Crystal	Case	Theory	Remark	Energy required for removal at the least strongly held site found, any ligands being taken from the surface [eV]
initially bare Al(110), after adsorbing 13.3 H per nm²	removal of one surface atom as AlH3(g), 0.90 nm² cell	r²SCAN+rVV10	not checked against measurements; a rebuilt layer, which a real surface needn't reach; an upper bound	1.88
Si₀.₅Ge₀.₅(100)-(2×1), with one H on each dimer atom, after adsorbing 4.9 HCl per nm²	removal of one surface atom as SiCl4(g), 1.23 nm² surface cell	RPBE//r²SCAN+rVV10	not checked against measurements; a rebuilt layer, which a real surface needn't reach; an upper bound; one random arrangement of the alloy	0.08
(2×1)-reconstructed Si(100) with one Cl on every dimer atom after Cl→F exchange of 0.8 per nm²	removal of one surface atom as SiF(g), 1.18 nm² surface cell	HSE06//r²SCAN+rVV10	not checked against measurements; an upper bound	6.02
initially bare NiAl(110), after adsorbing 13.0 O per nm²	removal of one surface atom as NiO(g), 0.92 nm² cell	rev-vdW-DF2//r²SCAN+rVV10	not checked against measurements; a rebuilt layer, which a real surface needn't reach; an upper bound; r2SCAN+rVV10's magnetism here may be an artefact	7.00
HF-covered InP(110) (2.0 HF/nm², initially bare)	removal of one surface atom as In(g), 1.47 nm² surface cell	RPBE//r²SCAN+rVV10	not checked against measurements; a rebuilt layer, which a real surface needn't reach; an upper bound	3.47
initially bare AlN(10-10), after adsorbing 3.2 HBr per nm²	removal of one surface atom as NH3(g), 0.93 nm² cell	RPBE//r²SCAN+rVV10	not checked against measurements; an upper bound	4.77
clean Cu(100) surface after uptake of 3.9 I atoms/nm²	removal of one surface atom as CuI(g), 1.01 nm² surface cell	RPBE//r²SCAN+rVV10	not checked against measurements; an upper bound	2.97
rearranged configuration of clean monoclinic HfO₂(001) after HF adsorption at 5.7 molecules/nm²	removal of one surface atom as H2O(g), 1.05 nm² surface cell	r²SCAN+rVV10	not checked against measurements; a rebuilt layer, which a real surface needn't reach; an upper bound	1.76
clean Mo(110) surface after uptake of 4.8 N atoms/nm²	removal of one surface atom as Mo(g), 0.84 nm² surface cell	RPBE//r²SCAN+rVV10	not checked against measurements; an upper bound	5.99
β-Si3N4(0001) with 6.0 F and 6.0 NH per nm², after adsorbing 5.3 HF per nm²	removal of one surface atom as SiF4(g), 1.50 nm² cell	r²SCAN+rVV10	not checked against measurements; a rebuilt layer, which a real surface needn't reach; an upper bound	3.42
OH-terminated a-InGaZnO₄ (rearranged) after substitution of Cl for 3.4 OH per nm²	removal of one surface atom as GaCl3(g), 1.16 nm² surface cell	r²SCAN+rVV10	not checked against measurements; a rebuilt layer, which a real surface needn't reach; an upper bound; one patch of a glass that a learned potential made	5.47
initially clean RuAl(110) after adsorption of 4.0 Cl atoms per nm²	removal of one surface atom as AlCl3(g), 1.00 nm² surface cell	RPBE//r²SCAN+rVV10	not checked against measurements; an upper bound; its electronic state is in doubt; r2SCAN+rVV10's magnetism here may be an artefact	2.84